Calculated properties

Q: What does r2SCAN meta-GGA give for CaMg$_{2}$SbAs (space group P3m1, #156)?
A: The average volume per atom is 26 A^3/atom.

Q: What does GGA-PBEsol give for CaNiSe$_{2}$ (space group Cmcm, #63)?
A: The volumetric mass density is 4.882 g/cm^3, the average nearest-neighbor distance is 2.460 Å, the a-axis lattice constant is 3.938 Å, the b-axis lattice constant is 19.94 Å, the c is 4.448 Å and the Se-site bond distance averaged over the first neighbor shell is 2.296 Å.

Q: What does r2SCAN meta-GGA give for rhombohedral beta-CuCNS (+2% uniaxial strain along [11-20], other dimensions held)?
A: The total energy per atom referenced to zero strain is 1.201 meV atom⁻¹ and the uniaxial stress (+ tensile, − compressive) is 1.116 GPa.

Task: estimate the PBE0 result for Al$_{2}$Se$_{2}$Te (space group I4$_{1}$md, #109) (-4.5% uniaxial strain along [100]).
Answer: calculated lowest direct bandgap 3.834 eV

Q: What does HSE06 hybrid DFT give for In$_{2}$N (space group P6$_{3}$mc, #186) (on the lattice of Sc2N)?
A: The electronic DOS in a window of about ±0.2 eV centered on the Fermi energy is 0.198 states/eV per atom.

Task: estimate the HSE12s+SOC result for SrNi$_{3}$ZnAl (space group P2/m, #10).
Answer: average volume per atom 16 A^3/atom

Task: estimate the GGA-PBEsol result for wurtzite GaAs (space group P6$_{3}$mc, #186) (+3% biaxial strain in the (11-20) plane).
Answer: frequency of the lowest Γ-point optical mode (negative values denote imaginary frequencies) 57.09 cm^-1

Task: estimate the r2SCAN meta-GGA result for white tin (Sn) (-2.4% uniaxial strain along [100]).
Answer: c 3.207 Å, volumetric mass density 7.182 g/cm^3, average nearest-neighbor distance 3.040 Å, smallest first-neighbour distance of tin 3.040 Å, maximum first-shell bond length around tin 3.207 Å and mean transverse strain ε$_{trans}$ 1.006 %
As measured, unstrained Sn (white, tetragonal, I41/amd) has a = 5.82, c = 3.17 Å. As measured, unstrained Sn (β (white), I41/amd) has a density of 7290 kg/m³ (293 K).

Q: What does r2SCAN+D3(BJ) give for ZrTiVS$_{6}$ (space group Cm, #8)?
A: The total magnetic moment per atom is 0.1 μB per atom.

Q: What does PET-OMat-S (machine-learned potential) give for CaInP (space group P3m1)?
A: The average volume per atom is 26 A^3/atom.

Q: What does GGA-PBEsol give for NbAg$_{4}$ (space group I4/m, #87) (-2% biaxial strain in the (001) plane) (remark: without LO-TO splitting)?
A: The highest-frequency Γ mode without LO–TO splitting is 195 cm^-1.

Task: estimate the rev-vdW-DF2 result for TaHfInC (space group P-3m1, #164).
Answer: formation enthalpy -0.6 eV atom⁻¹

Task: estimate the optPBE-vdW result for NbWSSe$_{3}$ (space group P3m1, #156) (remark: without LO-TO splitting).
Answer: highest-frequency Γ mode without LO–TO splitting 382 cm^-1

Task: estimate the r2SCAN meta-GGA result for L11 PtCu.
Answer: frequency of the lowest Γ-point optical mode (negative values denote imaginary frequencies) 112.0 cm^-1

Q: What does GGA-PBEsol give for K$_{2}$PbGeBr$_{6}$ (space group R3, #146)?
A: The m$_{e}$* is 0.36 mₑ.

Q: What does HSE06 hybrid DFT give for Ga$_{2}$Al$_{2}$As$_{2}$PSb (space group P2, #3)?
A: The calculated E$_{g}$ is 1.1 eV.

Q: What does GGA-PBEsol give for Li$_{2}$NiO$_{2}$ (space group R-3m, #166) (remark: doubtful)?
A: The c is 19.37 Å.

Q: What does GGA-PBEsol give for In$_{5}$P$_{2}$N$_{2}$Sb (space group Cm, #8)?
A: The electronic DOS in a window of about ±0.4 eV centered on the Fermi energy is 0.129 states/eV per atom.

Task: estimate the SevenNet-0+D3(BJ) (machine-learned potential) result for BaRhPO$_{6}$ (space group P312, #149).
Answer: arithmetic mean of the Voigt and Reuss shear moduli 35.20 GPa, Young's modulus E in the Hill approximation 94.80 GPa, c$_{11}$ 179.4 GPa, c$_{12}$ 108.8 GPa, c$_{13}$ 61.72 GPa and c$_{33}$ 132.2 GPa

Task: estimate the PET-OMAD-S (machine-learned potential) result for MgYAu$_{2}$Cd$_{2}$ (space group P-3m1, #164).
Answer: c$_{44}$ 20.93 GPa, Poisson's ratio from the Hill-averaged bulk and shear moduli 0.362, longitudinal sound speed in the polycrystalline material 3.385 km s⁻¹, v$_{t}$ (polycrystal) 1.576 km s⁻¹ and Debye characteristic temperature from elastic data 192.8 K

Q: What does DD-RSH-CAM give for stibnite-type Bi$_{2}$S$_{3}$?
A: The calculated lowest direct bandgap is 2.154 eV.
In experiments on Bi2S3 (Pnma), the smallest direct gap is 1.7 eV (electrodeposited film).

Task: estimate the DFT-LDA result for Zn$_{3}$WN$_{4}$ (space group I-42m, #121).
Answer: calculated lowest direct bandgap 2.268 eV

Q: What does PBEsol+DMFT give for MoN$_{2}$ (space group P-6m2, #187) (at 10 GPa)?
A: The largest lasting magnetic moment of any d shell in the paramagnetic regime is 0.071 μB and the largest instantaneous d-shell magnetic moment is 1.657 μB.

Task: estimate the PET-OMAD-S (machine-learned potential) result for ZrMoSiGe (space group Pmm2, #25) (remark: doubtful: it relaxed to a cell whose proportions differ from the given one's by over 8%).
Answer: arithmetic mean of the Voigt and Reuss shear moduli 53.34 GPa, Young's modulus E in the Hill approximation 141.6 GPa, Poisson's ratio from the Hill-averaged bulk and shear moduli 0.327, longitudinal sound speed in the polycrystalline material 5.428 km s⁻¹, v$_{t}$ (polycrystal) 2.752 km s⁻¹ and Debye characteristic temperature from elastic data 357.4 K